According to PET-OMAD-S (machine-learned potential), PbSTe (P6_3mc, #186) (remark: doubtful: it includes the strain energy of another functional's geometry) has an energy of formation of -0.01 eV per atom.
At the DFT-r2SCAN level, K2ZnCdSTe2 (Cm) shows a mean electron mass of 0.34 electron masses.
According to DFT (LDA), NbVMoO8 (Cm, #8) (remark: doubtful: it includes the strain energy of another functional's geometry) has an energy of formation of -2.54 eV per atom.
At the HISS+SOC level, La2Pd2Sn (Immm) shows a density of states within about 0.2 eV of the Fermi level of 0.218 states/eV per atom.
According to SCAN+rVV10, MgSc2O4 (R3m, #160) has a volume of 11.8 Å³ per atom.
At the DFT-PBEsol level, Zr2PtNiGe2 (R3m, #160) shows an energy of formation of -0.92 eV per atom.
At the r2SCAN+SOC level, SnWS2Se2 (Cm, #8) shows a density of states within about 0.2 eV of the Fermi level of 0.322 states/eV per atom.
At the PET-OMat-S (machine-learned potential) level, ScTe2 (P-1) shows a highest zone-centre vibration of the computed cell of 234.0 cm⁻¹.
At the DFT-PBEsol level, RbNa2TaSe4 (I-42m) (at 2 GPa) shows a static permittivity of 9.8.
According to AM05, WNi3 (I4/mmm, #139) has a volume of 11.4 Å³ per atom.
According to DFT-PBEsol, Ru2CuZn (P4mm, #99) has an elastic Debye temperature of 450.1 K.
At the MACE-MPA-0+D3(BJ) (machine-learned potential) level, Cu2Bi2O2SSe (P4mm, #99) (uniaxial strain ε = +2.4% along [001]) shows a lowest optical phonon at the zone centre (negative if imaginary) of 52.02 cm⁻¹.
According to DFT-PBEsol, VNi6Bi (P4/mmm, #123) (under biaxial strain of -3% in the (001) plane, other dimensions fixed) has a lowest optical phonon at the zone centre (negative if imaginary) of 61.30 cm⁻¹.
At the r2SCAN+SOC level, BaAuSiGe2 (I4mm, #107) shows a volume of 21.8 Å³ per atom.
At the MACE-MPA-0+D3(BJ) (machine-learned potential) level, K3RbGe2As4 (Cm, #8) (uniaxial strain ε = -1% along [100]) shows an energy relative to the unstrained cell of 0.316 meV/atom and a uniaxial stress, positive in tension of -0.331 GPa.
According to DFT-r2SCAN, AlGa2P2Sb (Cm, #8) (under biaxial strain of +1% in the (100) plane) (remark: doubtful) has a mean electronic relative permittivity of 10.32 and a long-wavelength refractive index (mean over directions) of 3.212.
According to HSE06@PBE, RbSrCO3F (P-6m2, #187) (at the lattice parameters of KSrCO3F) has a calculated smallest direct gap of 6.113 eV.
At the DFT (LDA) level, Cs2CdSeS (Ima2, #46) shows a volume of 33.8 Å³ per atom.
According to DFT-r2SCAN, Y2ScInN4 (Cmmm, #65) (under biaxial strain of +1.2% in the (001) plane) has a volume of 13.7 Å³ per atom.
According to r2SCAN+D3(BJ), SnPtS2Se2 (C2/m) (+1.6% uniaxial strain along [001], other dimensions held) has an energy relative to the unstrained cell of 2.581 meV/atom and a uniaxial stress, positive in tension of 2.202 GPa.
According to DFT-r2SCAN, Ga3NP2 (P63mc) has a volume of 17.2 Å³ per atom.
According to LAK, ZrIr2Li (P4/mmm) has a volume of 15.7 Å³ per atom.
At the DFT (LDA) level, Ru2PtAl3 (Cmmm, #65) (pressure: 4.5 GPa) shows a density of states within about 0.2 eV of the Fermi level of 0.268 states/eV per atom.
According to DFT-r2SCAN, GeSb2Se2Te2 (R-3m) has an energy of formation of 0.00 eV per atom.